Q: What does r²SCAN+D3(BJ) give for monoclinic C20H14S2 (P21/c) (at 4 GPa)?
A: The calculated smallest valence-to-conduction band gap at the same k-point is 0.799 eV.